Simulation summary

monoclinic Ni7Pt2Co2 in No. 12 by PET-OMat-S (machine-learned potential) -> modulus of rigidity (Hill average) 86.47 GPa, Hill-averaged Young's modulus 227.2 GPa, VRH Poisson's ratio 0.314, longitudinal sound speed in the polycrystalline material 5.200 km s⁻¹, transverse elastic wave velocity in the polycrystal 2.708 km s⁻¹, Debye temperature (elastic) 396.7 K
rhombohedral Al4Ir2Mn in No. 166, (0001) face, thickness t = 6.7 Å by PBEsol+SOC (remark: doubtful: it includes the strain energy of another functional's geometry) -> surface energy σ 1.8 J/m2